DFT results

[DFT-r2SCAN] Sr4TiSnO8 in C2/m, #12: highest zone-center phonon frequency of the computed cell = 814.0 1/cm
[DFT-HSE06] La3CuGeSe7 in P63: highest zone-center phonon frequency of the computed cell = 306.1 1/cm
[DFT-PBEsol] Ta2O5 in Pmmn, -1% uniaxial strain along [001]: highest zone-center phonon frequency of the computed cell = 992.0 1/cm, E_strain = 2.040 meV/atom, uniaxial normal stress (compression negative) = -5.714 GPa
[PET-OMat-S (machine-learned potential)] Zn2HfTiN4 in P2/m: highest zone-center phonon frequency of the computed cell = 656.5 1/cm
[PET-OMat-S (machine-learned potential)] TiAu2 in P2/m: highest zone-center phonon frequency of the computed cell = 215.7 1/cm
[DFT-r2SCAN] CsRbBr4 in C2/m, #12: highest zone-center phonon frequency of the computed cell = 209.1 1/cm, formation energy referenced to the C2/m phases of CsBr2 and RbBr2 = 2.946 meV/atom
[DFT-HSE06] Li2CdSnTe2Se2 in Fmm2, #42: highest zone-center phonon frequency of the computed cell = 340.6 1/cm, formation energy referenced to the I-42m phases of Li2CdSnTe4 and Li2CdSnSe4 = 12.04 meV/atom
[HISS] hexagonal gadolinium sesquioxide in P-3m1, #164: highest zone-center phonon frequency of the computed cell = 606.2 1/cm, maximum local spin moment = 6.917 μ_B